Simulation summary

Formula  Space group  Functional  Remark  Result
Rh2PdPt  #99  r2SCAN meta-GGA  metallic, and in good metals electrons carry most of the heat  ratio of bulk modulus to shear modulus 2.47; P-wave velocity VP 5.14 km/s; transverse acoustic velocity 2.64 km/s; average sound velocity 2.95 km/s; Debye temperature 361 K; minimum phonon thermal conductivity 0.98 W/(m·K)
ZnGa6Al  #38  r2SCAN meta-GGA  -  bandwidth of hyperbolic dispersion 0.00 eV; mean ε2 over 800–2500 nm (interband only, no Drude term) 63
Mg6ZnGa  #38  r2SCAN meta-GGA  -  V/N 20.2 Å³ per atom
V5GeSi2  #140  r2SCAN meta-GGA  -  V/N 13.2 Å³ per atom
C16H12ClFN2  #2  r2SCAN+rVV10  -  calculated min. direct gap 1.86 eV
SrSbO2I  #63  r2SCAN meta-GGA  -  E_above_hull 0.0 meV/atom; cohesive energy 4.31 eV atom⁻¹; mass per unit volume 5.47 g/cc; E_form (SOC) -2.045 eV atom⁻¹
Ca5Ge3H  #140  r2SCAN meta-GGA  -  shortest Ca–H bond length 2.33 Å; smallest germanium–germanium separation d_min 2.53 Å; shortest Ca–Ge bond length 3.08 Å
NbCo4Ru  F-43m  r2SCAN meta-GGA  -  average Bader volume of Nb 13.0 Å³; average Bader volume of Co 11.1 Å³; average Bader volume of Ru 16.6 Å³